Computed values

When KLaSn2O6 (P4/mmm) (+1% biaxial strain in the (110) plane) is calculated with PBE, the strain energy is 2.261 meV atom⁻¹ and the average in-plane stress (tensile positive) is 2.749 GPa.
When InGaAl₂N₄ (P4̄2m, no. 111) (+1% biaxial strain in the (001) plane, other dimensions held) is calculated with PBEsol, the strain energy is 2.722 meV atom⁻¹ and the average in-plane stress (tensile positive) is 3.809 GPa.
When K2Na2OI2 (I4/mmm) (+5.4% shear strain between [100] and [001]) is calculated with r2SCAN+rVV10, the strain energy is 1.722 meV atom⁻¹ and the shearing stress (τ) is 0.344 GPa.
We ran rev-vdW-DF2 on TiO₂ (P3₂21, no. 154) (+1.6% biaxial strain in the (0001) plane) and found that its strain energy is 13.64 meV atom⁻¹ and its average in-plane stress (tensile positive) is 1.076 GPa.